DFT results

YB12 (Fm-3m) was studied in DFT-PBE, where its ρ<sub>calc</sub> equals 3.45 g/cm^3, its energy above the convex hull of competing phases equals -19 meV per atom, its crystal binding energy relative to isolated atoms equals 6.34 eV atom⁻¹ and its DOS at E<sub>F</sub> equals 0.08 per eV per atom. Measurements on YB12 (Fm-3m) find a density of 3.44 g/cm³ (cubic). Within DFT (r2SCAN), Zr<sub>2</sub>O<sub>3</sub>Se (P-3m1) is found to have a net spin moment of 0.00 Bohr magnetons per atom.